Computed values

3-hexyne adsorbed on hydroxylated monoclinic HfO2(-111), with 2.3 terminal OH and 2.3 bridging OH per nm², non-dissociative adsorption, θ = 0.76 nm⁻² by r2SCAN+rVV10 → shortest adsorbate–surface H–Hf distance 2.76 angstrom